At the PBEsol + dilute-defect thermodynamics level, orthorhombic HfSi (hafnium monosilicide) (Pnma, #62) (0.2 at.% Si-rich) (remark: the same calculation in r2SCAN missed its lab check on diffusion in compounds; a lower path may exist) shows an effective diffusion activation energy, Hf vacancy mechanism, c direction, 300 °C, including vacancy formation and migration of 4.92 eV, an effective activation energy for diffusion along c via the Si antisite-vacancy pair at 300 °C (formation + migration) of 3.86 eV, an effective activation energy for divacancy-mediated diffusion along the c axis at 300 °C (formation + migration) of 6.17 eV and an effective activation energy of Hf interstitial diffusion along the c axis at 300 °C (formation + migration) of 10.87 eV.